Computed values

r²SCAN+rVV10 shifted to the HSE06 gap predicts that Y4Te2SeS4 in C2/m has a calculated onset–gap separation (E_onset − E_gap) of 0.25 eV, an absorption threshold for vertical transitions at α = 10 μm⁻¹ of 3.08 eV, a direct optical absorption coefficient α at λ = 589 nm of 0.00 per μm and an ideal solar cell efficiency for a 0.5 μm thick absorber with direct absorption only of 12.1 %.